Simulation summary

We ran DFT (r2SCAN) on amorphous Ta76Nb24 oxide (remark: a learned potential made the glass) and found that its static dielectric constant is 21.2.

When amorphous Zr50Ti21Ta19Si10 oxide is calculated with DFT (r2SCAN) (remark: a learned potential made the glass), the static dielectric constant is 19.5.